Simulation summary

ordered Ge2.5Si0.5C (space group R3m, #160) | r2SCAN+rVV10 | calculated band gap Eg: 0.00 eV